Simulation summary

[the study of a defect (r2SCAN, against HSE06's band edges)] chalcopyrite copper aluminum diselenide [I-42d], selenium monovacancy: defect's formation energy in mid-gap, under the growth that favours it = 2.40 eV
[the study of a defect (r2SCAN+rVV10, against HSE06's band edges, with one trapped carrier's self-interaction removed)] Lu3RhO6 [R-3], calcium substituting for lutetium: defect's formation energy in mid-gap, under the growth that favours it = -0.33 eV